First-principles data

A Mo atom (bonded to 2 O and 2 Cl, and to As of the surface) of intact adsorbed MoO2Cl2 on pristine GaAs(110) (coverage 0.74 × 10¹⁴ cm⁻²) was studied in r2SCAN+rVV10, where its bond length Mo-O equals 1.73 Å, its shortest bond length Mo-Cl equals 2.28 Å, its longest bond length Mo-Cl equals 2.35 Å, its bond length Mo-As (to the surface) equals 2.74 Å and its height above the adsorbate-free surface's top heavy atom equals 1.6 Å.
a vacant tungsten site in free-standing monolayer WS2 (2H polytype) with both in-plane lattice constants expanded by 2% was studied in rev-vdW-DF2 (remark: depends on the cell's size; not checked against measurements), where its formation energy when neutral (from bcc W) equals 6.20 eV, its formation energy when neutral (W-rich) equals 6.20 eV and its formation energy when neutral (S-rich) equals 3.75 eV.
Within LAK on r2SCAN geometries, an O atom (bonded to 3 In and 1 Zn; 3.37 Å from the defect) at interstitial H (charge -1; as H on metal; nearest metals Zn at 1.6 Å, Ga at 2.0 Å, Zn at 3.0 Å, Zn at 3.1 Å and In at 3.2 Å) in underdense amorphous InGaZnO4 of density 5.53 g/cm³ (remark: such values missed their lab check; a learned potential made the glass; usually not the lowest form at this charge) is found to have a quadrupole coupling C_Q of ¹⁷O of -1.88 MHz.
Within RPBE//rev-vdW-DF2, Co(CH3CH(CH3)NCHCNCH(CH3)CH3)(iPr-dad) adsorbed on Si-terminated CoSi2(111) (iPr-dad: 1,4-diisopropyl-1,4-diazabutadiene) (remark: the same calculation in rev-vdW-DF2 missed its lab check; close to its periodic image, so may depend on the cell's size) is found to have a formation energy (against Co(s), CH4(g), NH3(g) and H2(g)) of 19.14 eV.
Within r²SCAN, cleavage along a (111) plane decorated with H interstitials in Ge (space group Fd-3m) (hydrogen sheet concentration 14.31/nm², equivalent to 2 in each primitive planar cell, neutral supercell, split at an interlayer distance of 2.46 Å) (remark: the guests by themselves already part the crystal) is found to have a rigid separation energy (at a rigid opening of 2.2 Å) of -0.002 J/m² and a rigid separation energy (rigidly separated, far apart) of 0.003 J/m².
Within r2SCAN+rVV10, an O vacancy near the interface of Si4O5N2 on Si(001) (0.3 Å into the amorphous Si4O5N2 from interface 1, total charge 0, reaction: Si-Si + H2 → Si-H + H-Si) (remark: one path at one site in one model; not checked against measurements) is found to have a forward barrier of 1.40 eV, a reverse barrier of 2.18 eV and a reaction energy (final less initial state) of -0.78 eV.
Within harmonic transition-state theory on RPBE//rev-vdW-DF2, the SiICH2CHCH2* → CH2CHCH2* + SiI* reaction on silicon-terminated PtSi(011) (axes b < a < c) is found to have a log10 of the forward rate constant in s⁻¹ (200 °C) of 7.9, a log10 of the forward rate constant in s⁻¹ (300 °C) of 9.0, a log10 of the forward rate constant in s⁻¹ (400 °C) of 9.8 and a log10 of the backward rate constant in s⁻¹ (300 °C, per site at unit coverages) of 10.2.
Within PBE0-D3(BJ), gaseous Ca(dmamp)2 (dmamp: 1-dimethylamino-2-methyl-2-propoxo) is found to have a shortest Ca-O distance (centre to ligand) of 2.121 Å, a longest Ca-O distance (centre to ligand) of 2.124 Å, a shortest Ca-N distance (centre to ligand) of 2.498 Å, a longest Ca-N distance (centre to ligand) of 2.510 Å, an intrinsic atomic orbital charge on the central Ca of 1.81 e and a Bader charge on the central Ca of 1.60 e.
an isolated pair of neutral C and Bi atoms (lowest electronic state found, spin-unrestricted) was studied in scalar-relativistic r2SCAN, where its expectation value of S² (1.1 Å apart) equals 0.76, its expectation value of S² (1.2 Å apart) equals 0.76, its expectation value of S² (1.3 Å apart) equals 0.76, its expectation value of S² (1.4 Å apart) equals 0.76, its expectation value of S² (1.5 Å apart) equals 0.77 and its expectation value of S² (1.6 Å apart) equals 0.78.
The reaction Ta-O + H2 → Ta-H + H-O of one molecule with one Ta-O bond in amorphous-phase Ta2O5 (one bond chosen as representative, 1.95 Å long, coordination 6 O at the attacked Ta and 2 Ta at the leaving O, angle at that O 145°) was studied in r2SCAN+rVV10 (remark: a learned potential made the glass; other bonds change too; reducing the cations instead may be far more favourable; the attacked bond doesn't fully break; a higher saddle may lie on the way; the search may have missed a lower form), where its zero-point correction to the transition-state energy (relative to the free gas and the empty glass) equals 0.14 eV.
Within r²SCAN, wurtzite ZnO with La on 8.33% of the cation sites and compensating vacancies on 4.17% of the cation sites (stress-free, one quasi-random Zn42La4O48 cell, single domain) (remark: not checked against measurements) is found to have a piezoelectric constant e33 of 1.24 C/m², a piezoelectric constant e31 of -0.45 C/m², a piezoelectric constant e15 of -0.28 C/m² and a piezoelectric constant e31,f of a clamped film of -1.04 C/m².
Within transition-state theory on optB88-vdW//r2SCAN+rVV10, the reaction Ru(EtCp)(dmpd) → Ru(EtCp)* + dmpd* (Ru(EtCp)(dmpd) = (2,4-dimethylpentadienyl)(ethylcyclopentadienyl)ruthenium) at a full inhibitor layer of ethanol (bound by EtOH → C2H5O* + ½ H2; 6.7 per nm²) on pristine TiN(100) (in-plane cell area 1.78 nm², pressure of the gas 10 Pa) (remark: not checked against measurements; a surface atom is drawn up, over an unknown barrier; from a constrained structure, not a true saddle; with estimated vibrations) is found to have a log10 of the rate constant of the reaction from the adsorbed state in s⁻¹ (250 °C) of -56.2.